Formula; Space group; Case; Theory; Remark; Result
NH2- and H-passivated Si(100)-2×1 (one of each per dimer, NH2 lining one side of the row and H the other); -; "C atom (bonded to 3 H and Ga; one of 3 alike) of intact adsorbed GaMe3, coverage 0.85 per nm²"; HSE06 ΔSCF on r2SCAN+rVV10 geometries; not checked against measurements; core-level C 1s binding-energy shift (relative to C bonded to 3 H and Ga in gaseous GaMe3) -2.18 eV
BN (boron nitride); No. 216; interstitial boron, charge +1, D2d symmetry, local vibrational mode: the 2nd highest of 2, degenerate; PBEsol at r2SCAN's lattice; -; harmonic wavenumber 1394 cm-1
gaseous SePhCl; -; name: chloro(phenyl)selenium; G0W0@ωB97X-D3(BJ)//ωB97X-D3(BJ); -; "binding energy of occupied level 7 (counted from the highest, with levels of like energy grouped) 12.9 eV; binding energy of occupied level 8 (counted from the highest, with levels of like energy grouped) 13.5 eV; binding energy of occupied level 9 (counted from the highest, with levels of like energy grouped) 14.3 eV; binding energy of occupied level 10 (counted from the highest, with levels of like energy grouped) 15.0 eV; binding energy of occupied level 11 (counted from the highest, with levels of like energy grouped) 15.6 eV; binding energy of occupied level 12 (counted from the highest, with levels of like energy grouped) 15.9 eV"
vacant As site close to the coherent, pseudomorphic In0.5Al0.5As/In0.5Ga0.5As(001) interface; -; 6.6 Å into the In0.5Ga0.5As from interface 1, at a site bonded to 2 Ga + 2 In; HSE06; one site in one model; "net spin moment (charge state 0) 1 μB; shortest distance across the vacancy, In-In (charge state 0) 3.01 Å; largest Hirshfeld spin of one atom, on Ga (charge state 0) 0.33 μB"